DFT results

Crystal; System; Theory; Remark; Result
melt-quenched amorphous InGaZnO₄ (quench rate 270 K/ps); "O atom (bonded to 1 In, 1 Ga and 1 Zn; 3.46 Å from the defect) at an O vacancy (charge +2; the missing O was bonded to 2 Ga and 1 Zn; nearest metals Ga at 2.1 Å, Ga at 2.7 Å, Zn at 2.7 Å, Ga at 3.4 Å and Zn at 3.9 Å)"; LAK on r2SCAN geometries; "such values missed their lab check; a learned potential made the glass; the sign means little, as η is near 1"; ¹⁷O quadrupolar coupling constant C_Q -2.37 MHz
methylated amorphous SiO₂ with 2.8 × 10¹⁴ Si-CH₃/cm² and 1.4 × 10¹⁴ OH/cm² (SiOCH model); "bis(ethylcyclopentadienyl)ruthenium adsorbed on a full inhibitor layer of bis(dimethylamino)dimethylsilane (bound by SiMe2(NMe2)2 + H* → SiC4H12N* + C2H7N; 0.7 per nm²), in-plane cell area 1.45 nm², pressure of the gas 10 Pa"; transition-state theory on HSE06-D3(BJ)//r2SCAN+rVV10; "not checked against measurements; one patch of a glass that a learned potential made; the slab may have a lower form; with estimated vibrations"; log10 of the equilibrium fractional coverage by the intact molecule at 250 °C, ignoring reactions -6.8
silicon (100)-(2×1) surface in which every dimer carries one NH₂ group and one hydrogen atom (NH₂ always on the same side of the row); reaction Si-H* + aniline → Si-NHPh* + H2, surface cell area 1.18 nm²; HSE06-D3(BJ)//r2SCAN+rVV10; not checked against measurements; "reaction energy from the separated reactants to the adsorbed products -0.59 eV; ΔEr for non-interacting reactants going to non-interacting products -0.53 eV; desorption energy of the gaseous by-product 0.06 eV"